Simulation summary

ωB97M-V//r2SCAN+rVV10 predicts that N,N-dimethylaniline adsorbed on methylated a-SiO2 (SiOCH model) with 2.8 Si-CH3 and 1.4 OH per nm² (1.45 nm² supercell) (remark: not checked against measurements; one patch of a glass that a learned potential made; the slab may have a lower form) has a molecular adsorption energy (negative if bound) of -0.98 eV.